Simulation summary

Formula & Symmetry & System & Functional & Remark & Surface energy [J/m²] \\
\hline
ScAlN2 & P4/mmm & (110) surface, 12.8 Å film & WC & doubtful: it includes the strain energy of another functional's geometry & 1.1 \\
Al₂NP & P3m1 & (112̄0)-oriented surface, 8.7 Å film & PET-OMat-S (machine-learned potential) & - & 0.3 \\
high-temperature clinoenstatite (MgSiO₃) & - & (001)-oriented surface, 4.9 Å film & rigid-ion Morse (force field) & - & 1.5 \\
Rh₂EuAs₂ & I4/mmm & (100)-oriented surface, 4.0 Å film & r²SCAN & doubtful: it includes the strain energy of another functional's geometry & 1.1 \\
CoSbS & P2₁3 & (001)-oriented surface, 11.5 Å film & LDA & doubtful: it includes the strain energy of another functional's geometry & 1.3 \\
Zn₂CdS₂Se & Imm2 & (100)-oriented surface, 7.9 Å film & AM05 & doubtful: it includes the strain energy of another functional's geometry & 0.4 \\
AlNi₂As & Pmc2₁ & (010)-oriented surface, 17.0 Å film & MACE-MPA-0 (machine-learned potential) & - & 0.9 \\
FeTeSe & Pmn2₁ & (100)-oriented surface, 9.3 Å film & GGA-PBEsol & doubtful & 1.2 \\